{"formula": "ordered Al4.5Ga1.5N", "sg": "P-3m1", "xc": "DFT-r2SCAN", "calculated density [g/cm³]": 3.665, "average nearest-neighbor distance [Å]": 2.306, "lattice constant a [Å]": 5.932, "length of lattice vector c [Å]": 7.136, "average distance from the Ga site to its first coordination shell [Å]": 2.827}
{"formula": "silver zinc tin sulfide", "sg": "I-42m", "xc": "DFT-r2SCAN", "heat of formation [eV atom⁻¹]": -0.5}
{"formula": "In2CaSb", "sg": "P4/mmm", "xc": "r2SCAN+SOC", "calculated band gap [eV]": 0.0}
{"formula": "CaZrNb2O8", "sg": "I-4m2", "case": "+1.5% shear strain between [110] and [001]", "xc": "DFT-PBEsol", "calculated band gap [eV]": 3.2}
{"formula": "Pt4YBa", "sg": "F-43m", "xc": "DFT-PBEsol", "incompressibility [GPa]": 159}
{"formula": "Mn2Co4AlGe", "sg": "R-3m", "xc": "DFT-r2SCAN", "transverse acoustic velocity vT in polycrystalline form [km/s]": 3.778, "Debye characteristic temperature from elastic data [K]": 555.5}
{"formula": "Ag2Rb5KBr4", "sg": "C2/m", "xc": "PET-MAD-S 1.6 (machine-learned potential)", "heat of formation [eV atom⁻¹]": -1.3}
{"formula": "Y5S7", "sg": "C2/m", "xc": "GAM", "DOS near EF (about ±0.4 eV) [states/eV per atom]": 0.181}